DFT results

| formula | system | method | remark | result |
|---|---|---|---|---|
| N vacancy close to the GaN(1-100)/SiO2 interface | 0.5 Å into the GaN from interface 1 | DFT-r2SCAN | one site in one model; the defect moves or rebonds away from this site; includes a wider rearrangement of the stack; the same calculation in HSE06 missed its lab check | E(+3/+1) − E_V, with E_V of GaN 1.10 eV |
| Si on Ga's site with added H near the interface of Al2SiO5 on GaN(0001) | 3.5 Å into the GaN from interface 1, the Ga face, (0001), of GaN against Al2SiO5 | DFT-r2SCAN | one site in one model; one charge is only metastable; the passivant doesn't stay bonded at the defect; the same calculation in HSE06 missed its lab check | E(+2/+1) − E_V, with E_V of GaN 2.86 eV |
| Ge on Ga's site with added H near the interface of Al2O3 on GaN(0001) | 3.5 Å into the GaN from interface 1, the Ga face, (0001), of GaN against Al2O3 | TASK | one site in one model; a metastable level in HSE06; the same calculation in HSE06 missed its lab check | E(+1/0) − E_V, with E_V of GaN 1.01 eV |
| a Ga dangling bond (backed by three N) with added SH near the interface of Si3N4 on the polar faces of GaN | 0.6 Å into the GaN from interface 1, the Ga face, (0001), of GaN against Si3N4 | DFT-HSE06 | one site in one model; a metastable level; a lower structure may be missing; the passivant also bonds to other atoms; a nearby site is lower; a lower state of another sort isn't counted; its depth differs with its charge; this method missed its lab check | E(+2/+1) − E_V, with E_V of GaN 1.23 eV |
| gallium vacancy in the vicinity of the interface between a pseudomorphic Al0.25Ga0.75N layer and GaN(0001) | 3.6 Å into the GaN from interface 1, the Ga face, (0001), of GaN against Al0.25Ga0.75N, at a site bonded to 4 N | HISS | one site in one model; the same calculation in HSE06 missed its lab check | E(0/-1) − E_V, with E_V of GaN 1.77 eV; E(-1/-2) − E_V, with E_V of GaN 2.27 eV; E(-2/-3) − E_V, with E_V of GaN 2.70 eV |
| O vacancy close to the GaN(0001)/HfO2 interface | 1.9 Å into the amorphous HfO2 from interface 2, the N face, (000-1), of GaN against HfO2, at a site bonded to 2 Hf | TASK | one site in one model; a metastable level in HSE06; the same calculation in HSE06 missed its lab check | E(0/-1) − E_V, with E_V of GaN 3.11 eV |
| gallium vacancy in the vicinity of the interface between a pseudomorphic Al0.5Ga0.5N layer and GaN(0001) | 4.2 Å into the GaN from interface 2, the N face, (000-1), of GaN against Al0.5Ga0.5N, at a site bonded to 4 N | TASK | one site in one model; one charge is only metastable; the defect moves or rebonds away from this site; the same calculation in HSE06 missed its lab check | E(+4/+3) − E_V, with E_V of GaN -0.41 eV |